| Compound | Case | Functional | Remark | Result |
|---|---|---|---|---|
| wurtzite ZnO | silver–lithium complex (Ag_{Zn}–Liᵢ), charge 0, Cs symmetry, local vibrational mode: the 2nd highest of 6 | r2SCAN | its lab check passed, but had no case like this; may lie within the host's longitudinal optical band | harmonic vibrational wavenumber 618 cm-1; harmonic frequency with ⁶Li replacing ⁷Li at the defect's Li site 628 cm-1 |
| uncovered (111) face of rhodium | band of the Zn-C stretch of CH2 bonded to C and Zn (one mode per cell) at the reacting site after the step ZnEt2 → ZnEt* + Et*, cell area 1.0 nm² | rev-vdW-DF2 | such values missed their lab check in r2SCAN+rVV10; the product may have lower forms | ω_harm 491 cm-1 |
| bare Ru(0001) | gain peak (mostly the antisymmetric C-H stretch of CH3 bonded to C; the lower in wavenumber of 2 such) in the infrared difference spectrum (after less before, reacting groups only, field normal to the surface, 20 cm-1 line width) of the step ZnEt2 → ZnEt* + Et*, 1.0 nm² cell | r2SCAN+rVV10 | such values missed their lab check in r2SCAN+rVV10; the product may have lower forms | ω_harm 3041 cm-1 |
| hydroxylated α-cristobalite SiO₂(101) (single silanols, 4.9 OH/nm²) | band of the bend of OH bonded to Mg and Si (mixed with the motion of the slab's own bonds; one mode per cell) at the reacting site after the step Mg-O-H* + Hf(NMe2)4 → Mg-O-Hf(NMe2)3* + HNMe2 (earlier: MgCp2 binds at O-H and loses Cp as CpH, then H2O replaces the grafted group's Cp with OH, releasing CpH), cell area 1.6 nm² | r2SCAN+rVV10 | such values missed their lab check in r2SCAN+rVV10; the product may have lower forms | ω_harm 1033 cm-1 |